We ran ωB97M-V/C-PCM//B3LYP-D4 on silicon–carbon bond rupture by HF together with a second HF in water for the SiF3–CH3 cluster representing a low-k organosilicate (microsolvated by 3 additional H2O, c(preassociated etchant) = 1 mol/L, associative path) (remark: this method missed its lab check; the change with temperature is unreliable) and found that its log10 of the Eyring rate per bond in s⁻¹ (80 °C, 1 mol/L of preassociated etchant) is -11.5.
When C on N's site next to interstitial H in wurtzite AlN [P63mc] (charge +1, spin 1/2, about Cs symmetry, nucleus: N with 4 Al at 1.84 to 1.92 Å, 3.18 Å from the atom with the most spin) is calculated with DFT-HSE06, the principal ¹⁴N hyperfine value (smallest in size) is 0.22 MHz, the principal ¹⁴N hyperfine value (middle in size) is 0.23 MHz, the principal ¹⁴N hyperfine value (largest in size) is 8.38 MHz and the core-polarization part of the isotropic ¹⁴N hyperfine coupling is -2.61 MHz.
When the reaction Pt(MeCp)* → Pt* + (MeCp)* on Pt(111) is calculated with harmonic transition-state theory on RPBE//rev-vdW-DF2, the log10 of the forward rate constant in s⁻¹ (200 °C) is -4.2, the log10 of the forward rate constant in s⁻¹ (300 °C) is -1.6, the log10 of the forward rate constant in s⁻¹ (400 °C) is 0.3 and the log10 of the backward rate constant in s⁻¹ (300 °C, per site at unit coverages) is 8.1.
We ran r²SCAN with semicore states on a Zn atom (bonded to 4 O at 1.90 to 2.11 Å) in In-Zn-O in the amorphous phase (In:Zn at. ratio 1:5) (quenched, defect-free, sample ID 1) (remark: such values missed their lab check; a learned potential made the glass) and found that its quadrupole coupling C_Q of ⁶⁷Zn is -26.0 MHz.
We ran HSE06 on r²SCAN geometries on an O atom (neighbours Ga at 1.86 Å (which has 4 O), Ga at 1.89 Å (3 O), Ga at 1.90 Å (4 O); 2.96 Å from the defect) at an O vacancy (charge +1; the missing O was bonded to 2 Ga and 2 Zn; nearest metals Ga at 1.8 Å, Zn at 2.0 Å, Zn at 2.2 Å, Ga at 2.3 Å and Ga at 3.2 Å) in Ga-Zn-O in the amorphous phase (Ga:Zn at. ratio 5:1) (remark: a learned potential made the glass; this form is never the stable one in HSE06) and found that its net s spin on the atom (in its PAW sphere) is 0.008 electrons and its net p spin on the atom (in its PAW sphere) is 0.040 electrons.
We ran B2GP-PLYP-D3(BJ)//ωB97X-D3(BJ) on the dissociation of gaseous FeI2(CO)3 into FeI2(CO)2 and CO (remark: not checked against measurements; a ground state's spin is unsure) and found that its bond dissociation energy at 0 K is 0.42 eV.
When a Zn atom (bonded to 4 O; 3.55 Å from the defect) at an O vacancy (charge 0; the missing O was bonded to 2 Ga and 1 Zn; nearest metals Ga at 1.4 Å, Zn at 1.4 Å, Ga at 2.1 Å, Zn at 3.5 Å and Zn at 3.6 Å) in a-InGaZnO4 obtained at a quenching rate of 3 K ps⁻¹ is calculated with LAK on r²SCAN geometries (remark: such values missed their lab check; a learned potential made the glass), the quadrupole coupling C_Q of ⁶⁷Zn is 26.9 MHz.
When cyclo[CH(SiI2)CHCHCHCH]* → cyclo[CH(SiI)CHCHCHCH]* + I* on Si-terminated C54-TiSi2(111) is calculated with r²SCAN+rVV10//rev-vdW-DF2 (remark: not checked against measurements), the reaction energy (each species adsorbed separately) is -0.15 eV.
We ran ωB97X-D3(BJ) on gaseous GeCl2(py)⁺ (doublet, cation of: dichloro(pyridine)germanium) and found that its Ge-Cl distance (center to ligand) is 2.111 Å, its Ge-N distance is 1.976 Å, its Cl-Ge-Cl angle is 113 degrees, its smallest Cl-Ge-N angle is 103 degrees and its largest Cl-Ge-N angle is 104 degrees.
We ran B3LYP-D4/C-PCM on the first transition state in the aqueous cleavage of the V-O bond of VO(OH)2-OVO(OH)2 (a cluster model of V2O5) by HCl (3 further explicit waters, etchant at 1 mol/L, its parts already together, a path on which the metal first binds the new group; at this point: V-Cl forms and H transfer) and found that its V-O distance (bond to the leaving group) is 2.031 Å, its magnitude of the imaginary frequency is 691 cm-1, its V-Cl distance (forming bond) is 2.414 Å and its angle between the forming bond and the bond to the leaving group is 80 degrees.
When the reaction Ni(dmap)2* → Ni(CH3N(CH3)CH2C(CH3)O)(dmap)* + H* on Ni-terminated δ-Ni2Si(100) (axes b < a < c) (dmap: 1-dimethylamino-2-propoxide) is calculated with harmonic transition-state theory on optB88-vdW//rev-vdW-DF2 (remark: the same calculation in rev-vdW-DF2 missed its lab check on barriers; the barrier may be too low, as DFT didn't follow the whole path), the log10 of the forward rate constant in s⁻¹ (200 °C) is 1.3, the log10 of the forward rate constant in s⁻¹ (300 °C) is 3.3, the log10 of the forward rate constant in s⁻¹ (400 °C) is 4.8, the log10 of the backward rate constant in s⁻¹ (300 °C, per site at unit coverages) is -2.2 and the log10 of the reaction probability per collision from the gas (300 °C) is 0.0.
When gaseous Cr(CO)3⁻ (sextet, anion of: tricarbonylchromium) is calculated with ωB97X-D3(BJ) (remark: a ground state's spin is unsure), the shortest Cr-C distance (center to ligand) is 1.913 Å, the longest Cr-C distance (center to ligand) is 1.932 Å, the smallest C-Cr-C angle is 102 degrees and the largest C-Cr-C angle is 155 degrees.
We ran r²SCAN+rVV10 on the band of the Ge-O stretch of OH bonded to Ge (4 modes per cell) on fully passivated Ge(100)-2×1 with one OH on each dimer atom along one side of the row and one H on each along the other (1.3 nm² per periodic cell) (remark: not checked against measurements; this method's intensities are noisy on Si and Ge, and weak ones by twofold or more) and found that its infrared intensity (per cell, field normal to the surface) is 100 km/mol.
When the etch step (*Ge)(*GeH)(*Si)Si(OH) + HCl(g) → (*Ge)(*GeH)(*Si)SiCl + H2O(g) (HCl replacing OH) on dimerized Si0.5Ge0.5(100) with OH at the Si end and H at the Ge end of each dimer, on alternating sides of the row (1.22 nm² surface cell, reaction at Si breaking its 1.66 Å bond, initial-state bond distances 1.66 Å (O), 2.36 Å (Si), 2.40 Å (Ge) and 2.47 Å (Ge)) is calculated with r²SCAN+rVV10 (remark: its k-points omit Γ, so the gap may be too wide; one random arrangement of the alloy), the lowest unoccupied level of the slab (after the step, with any gaseous product gone, relative to vacuum) is -3.42 eV.
We ran RPBE on r²SCAN geometries on the ISF lying in the (111) plane of copper [Fm-3m] and found that its fault energy is 39.7 mJ/m².
When the reaction Mo(CH2CHCH2)Cp(CO)2* → Mo(CH2CCH2)Cp(CO)2* + H* on Mo(321) is calculated with harmonic transition-state theory on r²SCAN+rVV10//rev-vdW-DF2 (remark: the same calculation in rev-vdW-DF2 missed its lab check on barriers; the barrier may be too low, as DFT didn't follow the whole path; the barrier may be far too high, as the path may not begin at the reactant's lowest pose), the log10 of the forward rate constant in s⁻¹ (200 °C) is 4.3, the log10 of the forward rate constant in s⁻¹ (300 °C) is 5.9, the log10 of the forward rate constant in s⁻¹ (400 °C) is 7.0, the log10 of the backward rate constant in s⁻¹ (300 °C, per site at unit coverages) is -0.1 and the log10 of the reaction probability per collision from the gas (300 °C) is 0.0.
We ran ωB97M-V//ωB97X-D3(BJ) on gaseous IrI (name: iridium monoiodide) (remark: the ion may have a lower form) and found that its change in the cation's energy on relaxing from the neutral's geometry is -0.05 eV.
We ran DFT-HSE06 on interstitial O in amorphous Ga2O3 (at a site where it rests at charge 0 as a peroxide ion, with O bonded to Ga at 1.93 Å, Ga at 2.05 Å, and O bonded to Ga at 1.85 Å, Ga at 2.02 Å) (remark: a learned potential made the glass; not checked against measurements, and a related check on crystals missed; one site in one model) and found that its transition level above valence band (0/-2) is 1.85 eV.
When antipolar orthorhombic (Pbca) Hf0.5Zr0.5O2 with Y on 12.5% of the cation sites, Ge on 6.25% of the cation sites and compensating vacancies on 3.12% of the O sites (stress-free, one quasi-random Hf13Zr13Y4Ge2O62 cell) is calculated with r²SCAN+rVV10, the volume per cation site is 33.73 Å³.
When an O atom (bonded to 2 In and 2 Zn; 3.13 Å from the defect) at an O vacancy (charge +2; the missing O was bonded to 4 In; nearest metals In at 2.2 Å, In at 2.5 Å, In at 2.6 Å, In at 2.6 Å and Zn at 2.9 Å) in In-Zn-O in the amorphous phase (In:Zn at. ratio 1:3) is calculated with DFT-r2SCAN (remark: not checked against measurements; a learned potential made the glass; without the cell's charged background, about 0.2 eV higher per unit of positive charge; with the core hole its sign may differ), the initial-state O 1s binding-energy shift (relative to its element's mean in the defect-free film) is 0.16 eV and the initial-state O 1s binding-energy shift (relative to the same atom without the defect) is 0.25 eV.
We ran PBEsol ΔSCF on r²SCAN+rVV10 geometries on a surface O atom (bonded to Si, and to Si of the adsorbate; 0.4 Å below the adsorbate-free surface's top heavy atom) beside the adsorbed product of the step O-H* + Si(OEt)4 → O-Si(OEt)3* + EtOH on a-SiO2 functionalized with OH at 4.1 groups/nm² (θ = 0.69 nm⁻²) (remark: its lab check passed, but had no case like this; one small patch, and a learned potential made the glass; the surface is metastable, as it has a lower form; the product may have lower forms) and found that its core-level O 1s binding energy (from the vacuum level of the adsorbate-free surface, calibrated to one measured line) is 537.92 eV and its core-level O 1s binding-energy shift (relative to the substrate's own line) is -0.24 eV.
We ran DFT-HSE06 on Br on O's site in monoclinic HfO2 [P21/c] (on the O site with 3 Hf neighbours at a mean 2.08 Å, net spin 1 μB at charge 0 and 0 μB at charge -1) (remark: such energies were too low in their lab check) and found that its vertical photoionization energy (electron release from charge -1) is 0.90 eV.
When gaseous Bi(NMe2)3 (name: tris(dimethylamido)bismuth) is calculated with r²SCAN-D4//ωB97X-D3(BJ) (remark: not checked against measurements), the vertical ionization energy is 6.76 eV, the adiabatic ionization energy is 6.58 eV, the adiabatic electron affinity is 0.33 eV and the anion vertical detachment energy is 1.53 eV.
When a random atom in amorphous In-Ga-Zn oxide (In:Ga:Zn = 1:1:4) (defect-free) is calculated with HSE06 ΔSCF on r²SCAN geometries (remark: not checked against measurements; a learned potential made the glass), the core-level Ga 2p binding-energy shift (relative to its element's mean in the defect-free film, mean over 8 sites) is 0.04 eV, the core-level Ga 2p binding-energy shift (relative to its element's mean in the defect-free film, lowest of 8 sites) is -0.25 eV, the core-level Ga 2p binding-energy shift (relative to its element's mean in the defect-free film, highest of 8 sites) is 0.47 eV, the scatter (1σ) of the core-level Ga 2p binding-energy shift (over 8 sites) is 0.23 eV, the core-level In 3d binding-energy shift (relative to its element's mean in the defect-free film, mean over 8 sites) is -0.01 eV and the core-level In 3d binding-energy shift (relative to its element's mean in the defect-free film, lowest of 8 sites) is -0.32 eV.